{"formula": "AsH3 adsorbed on bare α-Al2O3(0001)", "case": "coverage 0.73 per nm², intact", "xc": "ωB97M-V//r²SCAN+rVV10", "remark": "not checked against measurements", "adsorption energy E_ads (negative = exothermic) [eV]": -0.76}
{"formula": "cyclo[CCHCHCHCHCH] adsorbed on RuSi(110) (CsCl structure) with mixed Ru/Si termination", "xc": "rev-vdW-DF2", "net atoms-in-molecules (AIM) charge of the adsorbate [e]": -0.79, "Δφ on adsorption at 0.97 nm² per adsorbate [eV]": -0.79, "highest harmonic vibrational frequency of the adsorbate [cm⁻¹]": 3102}
{"formula": "gas-phase reaction RuO4 + SiH(OSiH3)3 → RuO2(OSi(OSiH3)3)(OH)", "case": "second reactant: a molecular model of a hydride; surface modeled: silica", "xc": "ωB97X-D3(BJ)", "reaction entropy change ΔS at 298 K and a pressure of 1 bar [J/(mol K)]": -144.8, "zero-point vibrational energy contribution to the heat of reaction [kJ mol⁻¹]": 10.6}
{"formula": "amorphous InGaZnO4 of low density (5.24 g/cm³)", "case": "O atom (bonded to 1 In, 1 Ga and 1 Zn; to 1 In, 1 Ga and 2 Zn without the defect; 3.37 Å from the defect) at interstitial H (charge -1; as a hydroxyl; nearest metals Ga at 2.5 Å, In at 2.6 Å, In at 2.9 Å, Ga at 2.9 Å and In at 3.0 Å)", "xc": "LAK on r²SCAN geometries", "remark": "such values missed their lab check; a learned potential made the glass; metals trap two of the electrons, and in HSE06 such forms are almost never as stable as charge +1; includes a lasting rearrangement of the glass", "C_Q(¹⁷O) [MHz]": 3.65}
{"formula": "an extra Na atom in amorphous W4N", "case": "relaxed from the largest voids, mean over sites", "xc": "DFT (r2SCAN)", "remark": "this method missed its lab check; a learned potential made the glass; the glass settled further at some sites; single hops understate the barrier to diffusion", "minimum migration energy for one hop [eV]": 2.43, "saddle-point solution energy of the lowest-barrier hop vs. bulk Na [eV]": 5.06}
{"formula": "α-cristobalite SiO2(101) with 4.9 single silanols per nm²", "case": "O atom (in Cl3H2Hf2O3; bonded to H and Hf; accepting an H bond from O) of the adsorbed product of the step Hf-O-H* + HfCl4 → Hf-O-HfCl3* + HCl (earlier: HfCl4 binds at O-H and loses Cl as HCl, then H2O replaces the grafted group's Cl with OH, releasing HCl (three times)), coverage 0.61 per nm²", "xc": "HSE06 ΔSCF on r²SCAN+rVV10 geometries", "remark": "not checked against measurements; the product may have lower forms", "O 1s CLS relative to O coordinated to 2 H in an isolated H2O molecule [eV]": -1.74}
{"formula": "Cu1 Zr1", "sg": "P21/m", "case": "r²SCAN geometry, a < b < c setting", "xc": "LAK", "remark": "the lattice has imaginary phonons at 295 K in one or more functionals", "⟨v_F⟩ [×10⁵ m/s]": 2.97}
{"formula": "gaseous AlH2(CF3)", "case": "name: dihydrido(trifluoromethyl)aluminium", "xc": "ωB97M-V//ωB97X-D3(BJ)", "RMS radius of the orbital vacated by vertical ionization [Å]": 1.8}